{"formula": "cyclo[CCHCHCHCH]_ad + O_ad → cyclo[CCCHCHCH]_ad + OH_ad on the (100) surface of Ir", "xc": "harmonic transition-state theory on RPBE//rev-vdW-DF2", "log10 k_fwd (s⁻¹ per site, unit coverages) at 200 °C": 2.0, "log10 k_fwd (s⁻¹ per site, unit coverages) at 300 °C": 3.9, "log10 k_fwd (s⁻¹ per site, unit coverages) at 400 °C": 5.2, "log10 of the reverse rate constant in s⁻¹ at 300 °C, per site at unit coverages": 2.6}
{"formula": "reaction Rh(cod)(Cp)* → Rh(Cp)* + cod* on Rh(111) precovered with 10.2 H per nm²", "case": "1.57 nm² cell, cod: 1,5-cyclooctadiene", "xc": "harmonic transition-state theory on RPBE//rev-vdW-DF2", "remark": "DFT didn't follow the whole path; may be too fast, as any rise to the separated fragments isn't counted; the reactant is unbound in this method, so this means little", "200 °C forward rate constant, log10(k/s⁻¹)": -6.1, "300 °C forward rate constant, log10(k/s⁻¹)": -2.6, "400 °C forward rate constant, log10(k/s⁻¹)": -0.2}
{"formula": "the reaction HCOOH* → HCO* + OH* on Ru(10-15) precovered with 1.2 dmpd per nm²", "case": "1.69 nm² cell, dmpd: 2,4-dimethylpentadienyl", "xc": "harmonic transition-state theory on RPBE//rev-vdW-DF2", "200 °C forward rate constant, log10(k/s⁻¹)": 8.8, "300 °C forward rate constant, log10(k/s⁻¹)": 9.6, "400 °C forward rate constant, log10(k/s⁻¹)": 10.1, "log10 of the reverse rate constant in s⁻¹ at 300 °C, per site at unit coverages": 1.7}
{"formula": "dissociation of adsorbed MoOF4 into adsorbed MoF4 and O on NH-precovered Mo(110) (10.7 NH per nm²)", "case": "slab cell with a surface area of 1.12 nm²", "xc": "harmonic transition-state theory on RPBE//rev-vdW-DF2", "remark": "the barrier may be too high, as the path starts above the reactants' lowest state; the layer rearranges into a higher form than its reference, and a lower one may exist; no saddle, and the path may rise further; may be too fast, as any rise to the separated fragments isn't counted", "200 °C forward rate constant, log10(k/s⁻¹)": 2.8, "300 °C forward rate constant, log10(k/s⁻¹)": 4.5, "400 °C forward rate constant, log10(k/s⁻¹)": 5.8, "decadic logarithm of the reactive sticking coefficient at 300 °C in the absence of blocking by the layer": -7.6}